{"formula": "ZnAl(102)", "sg": "No. 129", "xc": "the study of adsorption in HSE06 (starting from r2SCAN's structures)", "HSE06 adsorption energy of Cl [eV]": -1.17}
{"formula": "Ni3CoTe8", "sg": "Pmma", "case": "(001) surface", "xc": "the study of adsorption in HSE06 (starting from r2SCAN's structures)", "remark": "on one of two sides that nearly tie", "HSE06 adsorption energy of Cl [eV]": 0.15}
{"formula": "η-MgZn2(10-10)", "sg": "No. 194", "xc": "the study of adsorption in HSE06 (starting from r2SCAN's structures)", "HSE06 adsorption energy of Cl [eV]": -1.72, "ΔE_ads(OH) at the HSE06 level [eV]": -1.25, "ΔE_ads(Cl) − ΔE_ads(OH) (HSE06) [eV]": -0.47}
{"formula": "Be2Ti3N4(0001)", "sg": "No. 166", "xc": "the study of adsorption in HSE06 (starting from r2SCAN's structures)", "HSE06 adsorption energy of Cl [eV]": -1.78}
{"formula": "Mg4Ti3N6", "sg": "R-3m", "case": "(0001) surface", "xc": "the study of adsorption in HSE06 (starting from r2SCAN's structures)", "HSE06 adsorption energy of Cl [eV]": -1.98, "ΔE_ads(OH) at the HSE06 level [eV]": -2.04, "ΔE_ads(Cl) − ΔE_ads(OH) (HSE06) [eV]": 0.06}
{"formula": "TiGeSb", "sg": "P4/nmm", "case": "(001) surface", "xc": "the study of adsorption in HSE06 (starting from r2SCAN's structures)", "HSE06 adsorption energy of Cl [eV]": -0.57}
{"formula": "Mg2Ti9N10(0001)", "sg": "No. 164", "xc": "the study of adsorption in HSE06 (starting from r2SCAN's structures)", "HSE06 adsorption energy of Cl [eV]": -2.09, "ΔE_ads(OH) at the HSE06 level [eV]": -2.03, "ΔE_ads(Cl) − ΔE_ads(OH) (HSE06) [eV]": -0.06}